r2SCAN predicts that a (010) film of Fe2PVO7 (about 8 Å thick ({11-20} on the underlying hexagonal axes)) has a CBM depth below vacuum of 4.72 eV.